{"compound": "clean W(110) surface", "system": "reaction Ru(EtCp)2 → C14H17Ru* + H* (by C-H scission; Ru(EtCp)2 = bis(ethylcyclopentadienyl)ruthenium) at a full inhibitor layer of aniline (bound by aniline → C6H6N* + ½ H2; 2.0 per nm²), 1.48 nm² cell, gas at 10 Pa", "method": "transition-state theory on optB88-vdW//r2SCAN+rVV10", "remark": "not checked against measurements; with estimated vibrations", "Arrhenius activation energy of the reaction from the adsorbed state (250 °C) [eV]": 0.46, "log10 of the rate constant of the reaction from the adsorbed state in s⁻¹ (250 °C)": 8.2, "log10 of the reverse rate constant in s⁻¹ (250 °C)": 4.5, "log10 of the reaction probability per collision (250 °C)": -0.1}
{"compound": "amorphous SiO2 with 4.1 OH per 100 Å² of surface", "system": "reaction C4H10O3P* + H2 → BuPO3H2 + H* at a full inhibitor layer of butylphosphonic acid (bound by BuPO3H2 + OH* → PC4H10O3* + H2O; 3.4 per nm²), 1.45 nm² cell, gas at 10 Pa", "method": "transition-state theory on optB88-vdW//r2SCAN+rVV10", "remark": "r2SCAN+rVV10 missed its lab check on layers' densities and losses; one patch of a glass that a learned potential made; the slab has a lower form", "Arrhenius activation energy of the reaction from the adsorbed state (250 °C) [eV]": 1.55, "log10 of the rate constant of the reaction from the adsorbed state in s⁻¹ (250 °C)": -5.7, "log10 of the reverse rate constant in s⁻¹ (250 °C)": 3.6, "Arrhenius activation energy of desorption of the gaseous product (250 °C) [eV]": 1.50, "log10 of the rate constant of desorption of the gaseous product in s⁻¹ (250 °C)": 4.9, "log10 of the reaction probability per collision (250 °C)": -18.1}
{"compound": "clean Ru(0001) surface", "system": "reaction HfCp(NMe2)3 → C11H22HfN3* + H* (by C-H scission; HfCp(NMe2)3 = (cyclopentadienyl)tris(dimethylamido)hafnium) at a full inhibitor layer of isopropanol (bound by iPrOH → C3H7O* + ½ H2; 3.8 per nm²), 1.57 nm² cell, gas at 10 Pa", "method": "transition-state theory on optB88-vdW//r2SCAN+rVV10", "remark": "not checked against measurements; the inhibitors move aside, over an unknown barrier; with estimated vibrations", "Arrhenius activation energy of the reaction from the adsorbed state (250 °C) [eV]": 1.26, "log10 of the rate constant of the reaction from the adsorbed state in s⁻¹ (250 °C)": -3.8, "log10 of the reverse rate constant in s⁻¹ (250 °C)": 6.8, "log10 of the reaction probability per collision (250 °C)": -16.1}
{"compound": "amorphous Al2O3 with 7.2 OH per 100 Å² of surface", "system": "reaction [C2H5O]* + MoO2Cl2 → Cl* + [C2H5O]MoO2Cl at a full inhibitor layer of ethanol (bound by EtOH + OH* → C2H5O* + H2O; 5.4 per nm²), less one molecule per cell,, 1.11 nm² cell, gas at 10 Pa", "method": "transition-state theory on r2SCAN+rVV10", "remark": "not checked against measurements; one patch of a glass that a learned potential made; the slab has a lower form; with estimated vibrations", "Arrhenius activation energy of the reaction from the adsorbed state (400 °C) [eV]": 0.56, "log10 of the prefactor of the reaction from the adsorbed state in s⁻¹ (400 °C)": 13.4, "log10 of the rate constant of the reaction from the adsorbed state in s⁻¹ (400 °C)": 9.2, "log10 of the reverse rate constant in s⁻¹ (400 °C)": 10.5, "log10 of the reaction probability per collision (400 °C)": -2.1}
{"compound": "amorphous HfO2 with 6.7 OH per 100 Å² of surface", "system": "reaction O-H* + HfCpCl3 → O-Hf(C5H5)Cl2* + HCl (HfCpCl3 = trichloro(cyclopentadienyl)hafnium) at a full inhibitor layer of bis(dimethylamino)dimethylsilane (bound by SiMe2(NMe2)2 + H* → SiC4H12N* + C2H7N; 1.7 per nm²), 1.19 nm² cell, gas at 10 Pa", "method": "transition-state theory on optB88-vdW//r2SCAN+rVV10", "remark": "not checked against measurements; from a constrained structure, not a true saddle; one patch of a glass that a learned potential made; with estimated vibrations", "Arrhenius activation energy of the reaction from the adsorbed state (250 °C) [eV]": 0.20, "log10 of the rate constant of the reaction from the adsorbed state in s⁻¹ (250 °C)": 9.1, "log10 of the reaction probability per collision (250 °C)": -9.2}
{"compound": "amorphous Si3N4 surface with 4.3 NH2 nm⁻² and 4.3 NH nm⁻²", "system": "reaction N-H* + ZrCp(NMe2)3 → N-Zr(C5H5)(NMe2)2* + HNMe2 (ZrCp(NMe2)3 = (cyclopentadienyl)tris(dimethylamido)zirconium), 1.16 nm² cell, gas at 10 Pa", "method": "transition-state theory on ωB97M-V//r2SCAN+rVV10", "remark": "r2SCAN+rVV10 missed its lab check on sticking probabilities; its edge-sharing tetrahedra may be unusually reactive; one patch of a glass that a learned potential made; the slab has a lower form", "Arrhenius activation energy of the reaction from the adsorbed state (250 °C) [eV]": 0.49, "log10 of the rate constant of the reaction from the adsorbed state in s⁻¹ (250 °C)": 6.2, "log10 of the reverse rate constant in s⁻¹ (250 °C)": 8.2, "log10 of the reaction probability per collision (250 °C)": -2.3}
{"compound": "clean Mo(110) surface", "system": "reaction Ru(EtCp)2 → C14H17Ru* + H* (by C-H scission; Ru(EtCp)2 = bis(ethylcyclopentadienyl)ruthenium) at a full inhibitor layer of butanethiol (bound by BuSH → C4H9S* + ½ H2; 5.9 per nm²), less one molecule per cell,, 1.54 nm² cell, gas at 10 Pa", "method": "transition-state theory on r2SCAN+rVV10", "remark": "not checked against measurements; an unconfirmed saddle; the inhibitors move aside, over an unknown barrier; with estimated vibrations", "Arrhenius activation energy of the reaction from the adsorbed state (250 °C) [eV]": 1.49, "log10 of the prefactor of the reaction from the adsorbed state in s⁻¹ (250 °C)": 12.9, "log10 of the rate constant of the reaction from the adsorbed state in s⁻¹ (250 °C)": -1.4, "log10 of the reverse rate constant in s⁻¹ (250 °C)": 4.7, "log10 of the reaction probability per collision (250 °C)": -14.1}
{"compound": "hydroxylated m-ZrO2(-111), bridging OH coverage 4.5 nm⁻²", "system": "reaction C5H7O2* + H2 → Hacac + H* at a full inhibitor layer of acetylacetone (enol) (bound by Hacac + OH* → C5H7O2* + H2O; 3.0 per nm²), 1.33 nm² cell, gas at 10 Pa", "method": "transition-state theory on ωB97M-V//r2SCAN+rVV10", "remark": "r2SCAN+rVV10 missed its lab check on layers' densities and losses", "Arrhenius activation energy of the reaction from the adsorbed state (250 °C) [eV]": 2.35, "log10 of the rate constant of the reaction from the adsorbed state in s⁻¹ (250 °C)": -10.9, "log10 of the reverse rate constant in s⁻¹ (250 °C)": 12.4, "Arrhenius activation energy of desorption of the gaseous product (250 °C) [eV]": 0.69, "log10 of the rate constant of desorption of the gaseous product in s⁻¹ (250 °C)": 12.3, "log10 of the reaction probability per collision (250 °C)": -24.9}